DFT results

Q: What does r²SCAN give for Ca2PtRhSi2 [P-4m2, #115] (superlattice period 1 + 1)?
A: The density is 6.067 g/cm3, the nearest-neighbor distance averaged over all atoms is 2.651 Å, the a is 4.048 Å, the cell parameter along the c axis is 7.255 Å, the mean bond length at the Rh site for 4-fold coordination is 2.458 Å and the mean bond length at the Pt site for 4-fold coordination is 2.458 Å.